| compound | symmetry | system | method | calculated direct gap Eg,dir [eV] |
|---|---|---|---|---|
| Pb₂MgBr₆ | P3̄m1 | - | HSE06@PBE | 3.864 |
| GeBiSbTe₄ | - | free-standing 2D crystal, +1% uniaxial strain in its plane, at right angles to a shortest lattice vector | DFT-PBEsol | 0.505 |